Simulation summary

According to rev-vdW-DF2, the band of the antisymmetric C-H stretch of CH3 bonded to Si (6 modes per cell) at the reacting site after the step O-H* + SiMe3(NMe2) → O-SiMe3* + HNMe2 on (111)-oriented bixbyite In2O3 with a hydroxylated surface (bridging OH: 3.4 nm⁻²) (1.8 nm² cell) (remark: not checked against measurements; the product may have lower forms) has an absolute IR intensity A per cell (E-field perpendicular to the surface) of 31 km/mol.
According to r2SCAN+rVV10, one Ne atom in amorphous Si3N4 network (at one cell's bottleneck, in a ring of 5 Si and 5 N atoms, centred 1.18 Å from the nearest atom of the undisturbed glass, closest contact Ne to N 2.20 Å, at the transition state) (remark: a learned potential made the glass; bonds of the glass change) has a Bader topological charge of Ne of -0.08 e, a maximum displacement d_max of any glass atom of 1.26 Å, a glass deformation energy E_def of 2.37 eV and a residual strain energy after gas removal of 1.69 eV.